When vanadium (V, which isn't a vacancy) on Ga's site in beta-Ga2O3 (C2/m) (on the Ga site with 6 O neighbours at a mean 2.00 Å, net spin 1 μB at charge +1 and 2 μB at charge 0) is calculated with HSE06 + one-dimensional multiphonon theory (remark: the host also self-traps holes; other routes probably dominate; such values missed their lab check badly, and real capture can be far faster), the direct multiphonon capture cross-section at 300 K (hole capture at charge 0) is 1.4e-22 cm², the direct multiphonon capture cross-section at 150 K (hole capture at charge 0) is 6.9e-23 cm², the direct multiphonon capture cross-section at 450 K (hole capture at charge 0) is 4.7e-22 cm², the direct multiphonon capture coefficient at 300 K (hole capture at charge 0) is 8.5e-16 cm³/s and the activation energy of the capture cross-section near 300 K (hole capture at charge 0) is 0.06 eV.
We ran HISS + one-dimensional multiphonon theory with HSE06 coupling on interstitial O in MgO (Fm-3m) (net spin 1 μB at charge -1 and 0 μB at charge -2) (remark: one charge is never the lowest (negative U); one vibration describes it poorly; such values missed their lab check badly, and real capture can be far faster) and found that its direct multiphonon capture cross-section at 300 K (electron capture at charge -1) is 2.1e-20 cm².
We ran HISS + one-dimensional multiphonon theory with HSE06 coupling on Al-site Cr (Cr(Al)) in zinc-blende AlAs (N↑ − N↓ equivalent to 2 μB at q = +1 and 3 μB at q = 0) (remark: may be a broken-symmetry spin state; from an extrapolated curve; such values missed their lab check badly, and real capture can be far faster) and found that its direct multiphonon capture cross-section at 300 K (hole capture at charge 0) is 8.4e-15 cm².
When vanadium (V, which isn't a vacancy) on Zn's site in zinc-blende ZnS (F-43m) (net spin 2 μB at charge +1 and 3 μB at charge 0) is calculated with r²SCAN + one-dimensional multiphonon theory with HSE06 coupling (remark: from an extrapolated curve; other routes probably dominate; such values missed their lab check badly, and real capture can be far faster), the direct multiphonon capture cross-section at 300 K (electron capture at charge +1) is 7e-19 cm².